First-principles data

| formula | symmetry | case | functional | remark | isotropic component of the aluminum-27 hyperfine interaction [MHz] | b(²⁷Al) = (A<sub>∥</sub> − A<sub>iso</sub>)/2 [MHz] |
|---|---|---|---|---|---|---|
| wurtzite AlN | P63mc | C on N's site next to Li on Al's site, charge 0, spin 1/2, about Cs symmetry, nucleus: Al with 4 N at 1.86 to 2.04 Å, 3.21 Å from the atom with the most spin, mean of 2 alike | r²SCAN on HSE06 geometries | this charge is never the stable one; the isotropic part lacks core polarization | 31.4 | 3.25 |
| sapphire (Al<sub>2</sub>O<sub>3</sub>) | - | pair made of a hydrogen interstitial and a calcium dopant on an aluminum site, charge -1, spin 1/2, about C1 symmetry, nucleus: Al with 6 O at 1.84 to 1.98 Å and 1 H at 1.91 Å, 1.91 Å from the atom with the most spin | PBEsol on HSE06 geometries | this charge is never the stable one; the isotropic part lacks core polarization | -16.9 | 3.45 |